DFT results

r²SCAN with hybrid band edges run on a-Ca0.8B0.2O1.1/GaN interface (remark: a learned potential made the glass; this method failed a lab check: barrier for electrons) finished: electron barrier height = 1.48 eV
r²SCAN+rVV10 with HSE06 band edges run on orthorhombic PbZrO3(100) with a rhombohedral Pd20Te7(01-12) overlayer (remark: this method failed a lab check: a barrier's change between two metals on one substrate) finished: n-type SBH = 2.00 eV, p-type SBH = 1.53 eV
r²SCAN+rVV10 run on trigonal Mg3Nb6O11(01-12)/trigonal Te(10-10) finished: interface separation energy = 1.39 J m⁻², shortest distance across the interface = 2.79 Å, dipole potential step across the interface = -1.08 eV
r²SCAN+rVV10 with HSE06 band edges run on P-3m1 La2O3(01-11) on P63/mmc CaIn2P2(0001), fit 2 finished: VBO (La2O3 relative to CaIn2P2) = -3.16 eV, CBO (La2O3 relative to CaIn2P2) = 0.977 eV
r²SCAN+rVV10 run on orthorhombic ThSe2(101)/zinc-blende ZnTe(110) finished: interface separation energy = 0.457 J m⁻², shortest distance across the interface = 2.57 Å, dipole potential step across the interface = 0.226 eV
r²SCAN+rVV10 run on γ′-Cu3Al(100)/monoclinic LaVO4(011) finished: shortest distance across the interface = 1.79 Å, dipole potential step across the interface = 0.476 eV
r²SCAN+rVV10 with HSE06 band edges run on tetragonal Ba2OTe(001)/cubic Si(100), lattice match 3 finished: VBO (Ba2OTe relative to Si) = -0.860 eV, CBO (Ba2OTe relative to Si) = 0.440 eV
r²SCAN+rVV10 run on fcc Ag(111)/hexagonal Ru(10-11) finished: interface separation energy = 3.15 J m⁻², shortest distance across the interface = 2.68 Å, contact potential = -0.556 eV
a dielectric-dependent hybrid+SOC run on β-Ga2O3/β-Ga1.75In0.25O3 interface, pseudomorphic on β-AlIn0.25Ga0.75O3(−201) (remark: this method failed a lab check: barrier for holes) finished: VBO (β-Ga2O3 relative to β-Ga1.75In0.25O3) = -0.156 eV
r²SCAN+rVV10 run on Fm-3m KCl(100) on P4mm PbTiO3(100) finished: interface separation energy = 0.411 J m⁻², shortest distance across the interface = 2.59 Å, dipole potential step across the interface = -0.498 eV
r²SCAN+rVV10 run on hexagonal WC(11-20)/fluorite CaF2(111) (remark: this method failed a lab check: work of separation) finished: interface separation energy = 0.641 J m⁻²
r²SCAN+rVV10 run on tetragonal NbP(101)/defect chalcopyrite ZnIn2Se4(100) (remark: this method failed a lab check: work of separation) finished: interface separation energy = 1.50 J m⁻²